Crystal; Method; Remark; BDE(0 K) [eV]
gas-phase dissociation InMe3(PMe3) → InMe2(PMe3) + CH3; r2SCAN-D4//ωB97X-D3(BJ); not checked against measurements; 2.50
gas-phase fragmentation of Al(OAc) into atomic aluminum and OAc; B2GP-PLYP-D3(BJ)//ωB97X-D3(BJ); not checked against measurements; 5.31